VWGe2Si2 [Cmmm] by WC → near-Fermi-level density of states (DOS, window half-width ≈ 0.2 eV) 0.351 states/eV per atom